{"compound": "hafnia", "space_group": "Pca21", "system": "point defect N_i", "method": "DFT-r2SCAN", "net atomic charge of N from Bader analysis, defect charge state +3 [e]": 0.33, "net atomic charge of N from Bader analysis, defect charge state +2 [e]": 0.09, "net atomic charge of N from Bader analysis, defect charge state +1 [e]": -0.24, "net atomic charge of N from Bader analysis, defect charge state 0 [e]": -0.55, "net atomic charge of N from Bader analysis, defect charge state -1 [e]": -0.99, "net atomic charge of N from Bader analysis, defect charge state -3 [e]": -1.69}
{"compound": "Rh3Te2", "space_group": "Cmcm", "system": "r2SCAN structure, axes a < c < b", "method": "HSE06 + Boltzmann transport with a constant mean free path", "remark": "not checked against measurements", "Δρ_⊥/ρ_0 (orbital, averaged over three axes, Bλ = 100 T·nm) [%]": 3.0, "Δρ_⊥/ρ_0 (orbital, averaged over three axes, Bλ = 1000 T·nm) [%]": 51, "orbital contribution to the longitudinal magnetoresistance at Bλ = 100 T nm, averaged over x, y and z [%]": 1.8, "orbital contribution to the longitudinal magnetoresistance at Bλ = 1000 T nm, averaged over x, y and z [%]": 25}
{"compound": "reaction Ti(CH3CH(CH3)O)3(NH)* → Ti(CH3CH(CH3)O)3N* + H* on N/Ti-terminated TiN(100)", "method": "harmonic transition-state theory on optB88-vdW//rev-vdW-DF2", "remark": "the same calculation in rev-vdW-DF2 missed its lab check on barriers", "log₁₀ of the forward rate constant k_f (s⁻¹) at 200 °C": -2.7, "log₁₀ of the forward rate constant k_f (s⁻¹) at 300 °C": 0.0, "log₁₀ of the forward rate constant k_f (s⁻¹) at 400 °C": 1.9, "log10 of the reverse rate constant in s⁻¹ at 300 °C, per site at unit coverages": 6.9}
{"compound": "SiCl adlayer on the Pt(111) surface", "system": "1.29 nm² cell", "method": "r2SCAN+rVV10//rev-vdW-DF2", "Ē_f per adsorbate (θ = 0.8 nm⁻², zero of energy: SiH4(g), HCl(g), H2(g)) [eV]": -3.57, "Ē_f per adsorbate (θ = 3.1 nm⁻², zero of energy: SiH4(g), HCl(g), H2(g)) [eV]": -3.44, "Ē_f per adsorbate (θ = 6.2 nm⁻², zero of energy: SiH4(g), HCl(g), H2(g)) [eV]": -3.36, "Ē_f per adsorbate (θ = 7.0 nm⁻², zero of energy: SiH4(g), HCl(g), H2(g)) [eV]": -3.30}
{"compound": "electron-impact polar dissociation of SiH gas to H⁻ + Si⁺", "method": "CCSD(T)//ωB97X-D3(BJ)", "remark": "not checked against measurements", "thermochemical threshold at 0 K [eV]": 10.44}
{"compound": "monoclinic zirconium dioxide", "system": "point defect Cl_O, charge +2, spin 1/2, on the O site with 3 Zr at a mean 2.09 Å, about C1 symmetry, nucleus: Zr with 6 O at 2.03 to 2.20 Å and 1 Cl at 2.48 Å, 4.2 Å from the atom with the most spin", "method": "PBEsol on HSE06 geometries", "remark": "this charge is never the stable one", "⁹¹Zr quadrupole coupling constant C_Q [MHz]": -28.6, "Voronoi spin population of the atom [electrons]": 0.000}
{"compound": "aqueous Si-N scission with F⁻ as the etching species (Si(OH)3-NHSi(CH3)3 cluster for SiCN)", "system": "3 further explicit waters, etchant at 1 mol/L, associative path", "method": "ωB97M-V/SMD//B3LYP-D4", "remark": "this method missed its lab check", "electronic energy of the reactant complex relative to the isolated reactants [kJ/mol]": -67.5, "ΔE‡_el (separated reactants → TS1, Si-F bond formation) [kJ/mol]": -36.8, "electronic energy of INT1 (adduct) relative to the isolated reactants [kJ/mol]": -46.9, "electronic energy of the second transition state (hydrogen transfer) with respect to the isolated reactants [kJ/mol]": -11.9, "electronic energy of the second reaction intermediate (adduct) measured from the reactants at infinite separation [kJ/mol]": -33.4, "relative electronic energy of TS3 (H transfer, separated reactants set to zero) [kJ/mol]": -25.6}
{"compound": "F/NH-terminated β-Si3N4(0001) (6.0 F/nm², 6.0 NH/nm²) after adsorption of 4.0 HF/nm²", "system": "1.50 nm² cell", "method": "r2SCAN+rVV10", "remark": "a rebuilt layer, which a real surface needn't reach", "mean q_Bader(N) before modification, lifted surface N bonded to 1 added H atoms [e]": -2.01, "Bader charge after modification (mean), lifted surface N bonded to 1 added H [e]": -1.61, "mean bond length before surface treatment for the retained back bonds to silicon of a lifted surface nitrogen atom binding 1 added H [angstrom]": 1.693, "final mean length of the N–Si back bonds that survive modification, for surface N lifted and bonded to 1 added H [angstrom]": 1.669}
{"compound": "solid In(C13H20N2O2)Cl (C13H20N2O2 has SMILES CC([O-])=CC(C)=NCCCN=C(C)C=C(C)[O-])", "system": "molecular crystal, space group P-1, 4 formula units per primitive cell", "method": "rev-vdW-DF2", "smallest intermolecular In–C separation [angstrom]": 3.56}
{"compound": "pyridine adsorbed on bare anatase TiO2(101)", "system": "coverage 0.86 per nm², intact", "method": "rev-vdW-DF2//r2SCAN+rVV10", "ΔE_ads (negative means binding) [eV]": -1.19}
{"compound": "AsIn4P3", "space_group": "P-43m", "system": "point defect Ti_i, an ordered alloy, in the growth that favours it most, with chemical potentials relative to the elements of -1.98 eV for Ti", "method": "r2SCAN+rVV10 with HSE06 band edges", "remark": "a lower state may be missing; not checked against measurements", "formation energy (charge +3, Fermi level at VBM) [eV]": 1.16, "formation energy (charge +2, Fermi level at VBM) [eV]": 1.63, "formation energy (charge +1, Fermi level at VBM) [eV]": 2.60, "defect formation energy at mid-gap [eV]": 2.77}
{"compound": "SiO2-covered Si(001) strained by 1.5% in biaxial compression", "system": "mean line of the regular Si atoms inside the amorphous SiO2 in a stack", "method": "HSE06 ΔSCF", "remark": "one small model of the interface; includes this model's interface dipole", "Si 2p core-level binding energy referenced to the VBM of silicon and calibrated against one experimental peak [eV]": 103.37}
{"compound": "molybdenite (molybdenum disulphide)", "space_group": "P63/mmc", "system": "point defect Br_S", "method": "DD-RSH-CAM", "remark": "this method missed its lab check", "(+1/0) CTL above the VBM [eV]": 0.86, "donor ionization energy (+1/0) [eV]": 0.60}
{"compound": "isolated neutral Be–Cs atom pair", "system": "lowest electronic state found, relative to the separate atoms", "method": "scalar-relativistic MP2", "remark": "not checked against measurements", "E_int at R = 0.9 Å [eV]": 87.67, "E_int at R = 1 Å [eV]": 61.64, "E_int at R = 1.1 Å [eV]": 43.59, "E_int at R = 1.2 Å [eV]": 30.77, "E_int at R = 1.3 Å [eV]": 21.74, "E_int at R = 1.4 Å [eV]": 15.45}
{"compound": "the gas-phase dissociative electron attachment e⁻ + PH2(vinyl) → PH2 + C2H3⁻", "method": "ωB97M-V//ωB97X-D3(BJ)", "remark": "not checked against measurements", "thermochemical threshold at 0 K [eV]": 2.77}
{"compound": "amorphous InGaO_x (In/Ga = 1/2)", "system": "Ga atom (bonded to 4 O; 3.26 Å from the defect) at interstitial H (charge -1; as H on metal; nearest metals In at 1.9 Å, In at 1.9 Å, Ga at 2.7 Å, Ga at 2.8 Å and Ga at 3.3 Å)", "method": "DFT-r2SCAN", "remark": "such values missed their lab check; a learned potential made the glass; usually not the lowest form at this charge", "nuclear quadrupole coupling constant C_Q of ⁷¹Ga [MHz]": -14.6, "asymmetry η_Q of the quadrupole coupling tensor": 0.67}